amorphous In-Ga oxide (In:Ga = 1:2), O atom (bonded to 3 Ga at 1.80 to 2.20 Å), defect-free, quenched sample 4 / LAK on r2SCAN geometries (remark: such values missed their lab check; a learned potential made the glass) / ¹⁷O NMR quadrupolar coupling parameter C_Q: -3.90 MHz
a-GaZnO (Ga:Zn = 5:1), O atom (bonded to 1 Ga and 3 Zn; 3.99 Å from the defect) at interstitial H (charge -1; as a hydroxyl; nearest metals Ga at 2.3 Å, Ga at 2.4 Å, Ga at 2.6 Å, Ga at 2.7 Å and Zn at 3.1 Å) / LAK on r2SCAN geometries (remark: such values missed their lab check; a learned potential made the glass; metals trap two of the electrons) / ¹⁷O NMR quadrupolar coupling parameter C_Q: 2.38 MHz
a-GaZnO (Ga:Zn = 1:2), O atom (of a hydroxyl; neighbours Zn at 2.00 Å (which has 4 O), Zn at 2.06 Å (4 O), Ga at 2.12 Å (3 O); H at 0.996 Å; 1.0 Å from the defect) at interstitial H (charge -1; as a hydroxyl; nearest metals Zn at 2.5 Å, Ga at 2.5 Å, Zn at 2.6 Å, Ga at 2.7 Å and Zn at 2.8 Å) / r²SCAN (remark: such values missed their lab check; a learned potential made the glass; it may ionize in a larger cell; metals trap two of the electrons, and in HSE06 such forms are almost never as stable as charge +1) / ¹⁷O NMR quadrupolar coupling parameter C_Q: -3.93 MHz / electric-field-gradient (EFG) asymmetry η: 0.35
a-GaZnO (Ga:Zn = 2:1), O atom (bonded to 2 Ga and 1 Zn at 1.83 to 1.98 Å) (the higher in coupling of 2 such), pristine structure from quench run 8 / r2SCAN with semicore states (remark: such values missed their lab check; a learned potential made the glass) / ¹⁷O NMR quadrupolar coupling parameter C_Q: 5.49 MHz
amorphous In-Ga-Zn-O (In:Ga:Zn = 2:1:3), O atom (bonded to 1 In and 2 Ga; 3.08 Å from the defect) at an O vacancy (charge +2; the missing O was bonded to 1 In, 1 Ga and 2 Zn; nearest metals Zn at 2.2 Å, Ga at 2.3 Å, Zn at 2.4 Å, In at 2.6 Å and Zn at 3.4 Å) / LAK on r2SCAN geometries (remark: such values missed their lab check; a learned potential made the glass) / ¹⁷O NMR quadrupolar coupling parameter C_Q: 4.94 MHz
amorphous In-Ga oxide (In:Ga = 1:5), O atom (bonded to 1 In and 2 Ga at 1.84 to 2.16 Å), defect-free, quenched sample 4 / r2SCAN with semicore states (remark: such values missed their lab check; a learned potential made the glass) / ¹⁷O NMR quadrupolar coupling parameter C_Q: 5.95 MHz
a-InZnO (In:Zn = 2:1), O atom (bonded to 4 In at 2.14 to 2.28 Å), pristine structure from quench run 6 / LAK on r2SCAN geometries (remark: such values missed their lab check; a learned potential made the glass) / ¹⁷O NMR quadrupolar coupling parameter C_Q: -2.57 MHz
a-InZnO (In:Zn = 5:1), O atom (neighbours Zn at 1.99 Å (which has 4 O), In at 2.09 Å (6 O), In at 2.18 Å (5 O), In at 2.41 Å (6 O); 2.6 Å from the defect) at interstitial H (charge -1; as H on metal; nearest metals In at 1.9 Å, In at 2.0 Å, In at 2.9 Å, In at 3.1 Å and In at 3.3 Å) / r²SCAN (remark: such values missed their lab check; a learned potential made the glass; usually not the lowest form at this charge; includes a lasting rearrangement of the glass) / ¹⁷O NMR quadrupolar coupling parameter C_Q: -4.35 MHz / electric-field-gradient (EFG) asymmetry η: 0.68
amorphous In-Ga-Zn oxide (In:Ga:Zn = 1:4:1), O atom (bonded to 3 Ga; 2.85 Å from the defect) at interstitial H (charge -1; as H on metal; nearest metals Ga at 1.5 Å, Ga at 2.6 Å, Ga at 2.6 Å, In at 2.9 Å and Zn at 3.2 Å) / HSE06 on r2SCAN geometries (remark: such values missed their lab check; a learned potential made the glass; usually not the lowest form at this charge; includes a lasting rearrangement of the glass; the sign means little, as η is near 1) / ¹⁷O NMR quadrupolar coupling parameter C_Q: 5.00 MHz
amorphous In2O3, O atom (bonded to 3 In at 2.05 to 2.11 Å), defect-free, quenched sample 5 / r2SCAN with semicore states (remark: such values missed their lab check; a learned potential made the glass) / ¹⁷O NMR quadrupolar coupling parameter C_Q: 5.39 MHz
a-GaZnO (Ga:Zn = 1:1), O atom (bonded to 1 Ga and 3 Zn; 3.62 Å from the defect) at an O vacancy (charge 0; the missing O was bonded to 2 Ga and 1 Zn; nearest metals Ga at 1.2 Å, Ga at 1.7 Å, Zn at 2.7 Å, Ga at 3.1 Å and Zn at 3.3 Å) / HSE06 on r2SCAN geometries (remark: such values missed their lab check; a learned potential made the glass) / ¹⁷O NMR quadrupolar coupling parameter C_Q: 4.21 MHz